DFT results

## ZrTi3Mn2 [#123], Fe incorporated on the Mn sublattice, 1/8 substitution
PBEsol results
D(E) averaged from about 0.4 eV below to about 0.4 eV above EF: 1.116 states/eV per atom

## Ag3Cu(11-20) surface [#166], film 12.7 angstroms in thickness
r²SCAN results
workfunction: 4.07 eV

## MgZn5STe4Se [#6]
B1WC results
calculated bandgap energy: 1.83 eV

## SrCuMnSe3 [#63]
PBEsol+DMFT results
long-time d-shell moment in the paramagnet (maximum over sites): 4.176 Bohr magnetons
maximum instantaneous local moment of a d shell: 4.261 Bohr magnetons

## KAuCdS2(010) surface [#13], film 16.0 angstroms in thickness
SCAN+rVV10 results
remark: doubtful: it includes the strain energy of another functional's geometry
surface energy γ: 0.57 J/m2

## Sr2CdTeO6 [#12], neutral O vacancy (3-fold site), 30-atom host supercell, chemical potentials taken from the elemental phases
MACE-MPA-0+D3(BJ) (machine-learned potential) results
energy of formation: 3.24 eV

## Na2ZnPH [P21/m], (100) surface, 17.9 Å film
HISS results
calculated bandgap energy: 1.82 eV

## Eu2PBr(11-20) surface [#166], film 4.2 angstroms in thickness
HSE06 results
calculated bandgap energy: 1.57 eV

## Pb4Cd3SnSe8 [#6]
r²SCAN results
calculated width of the largest electronic gap close to EF: 0.455 eV
calculated HOMO-LUMO energy gap ΔEHL: 0.455 eV

## BaTa2Se3S3 [#8]
PET-MAD-S 1.6 (machine-learned potential) results
ΔHf: -1.22 eV per atom

## Pt2CuAl3 [#115]
v2-sregTM results
D(E) averaged from about 0.4 eV below to about 0.4 eV above EF: 0.390 states/eV per atom

## VGe2(11-20) surface [#180], film 8.7 angstroms in thickness
PBEsol results
surface energy γ: 1.52 J/m2